First-principles data

With r2SCAN+rVV10, we obtain for VCs3O2S2 [Imm2] a V–O nearest-neighbor distance of 1.67 angstrom, a V–S nearest-neighbor distance of 2.20 angstrom, a Cs–O nearest-neighbor distance of 2.85 angstrom and a Cs–S nearest-neighbor distance of 3.30 angstrom.
Calculations on RuSi [Immm] with r2SCAN yield a Ru–Si nearest-neighbor distance of 2.43 angstrom and a closest Si–Si contact distance of 2.43 angstrom.
Calculations on Cs3Cu2NpCl9 [P-3m1] with r2SCAN+U+rVV10 yield a Cu–Cl nearest-neighbor distance of 2.31 angstrom, a Np–Cl nearest-neighbor distance of 2.61 angstrom and a Cs–Cl nearest-neighbor distance of 3.54 angstrom.
Calculations on C15H12BF4N3O [P-1] with r2SCAN+rVV10 yield a H–N nearest-neighbor distance of 1.03 angstrom, a C–H nearest-neighbor distance of 1.08 angstrom, a C–O nearest-neighbor distance of 1.25 angstrom, a C–N nearest-neighbor distance of 1.32 angstrom, a closest C–C contact distance of 1.37 angstrom and a B–F nearest-neighbor distance of 1.39 angstrom.